{"compound": "SrMnSn", "space_group": "P4/nmm, tetragonal", "method": "r2SCAN meta-GGA", "bulk modulus [GPa]": 42}